| Crystal | Symmetry | Theory | Result |
|---|---|---|---|
| ThMnNi4 | F-43m | r2SCAN | calculated band gap 0.0 eV |
| Gd2PtAl6Si4 | R-3m | r2SCAN | mass density 5.10 g/cc; E_compound − E_competing phases -18 meV atom⁻¹; E_coh 4.72 eV per atom; N(EF) 0.23 per eV per atom |
| Ni6Pa2O11 | I4/mmm | r2SCAN+U | magnetization M 0.0 Bohr magnetons per atom |
| B1 Ca2 N5 | I-4m2 | r2SCAN | ΔEf -0.8 eV per atom |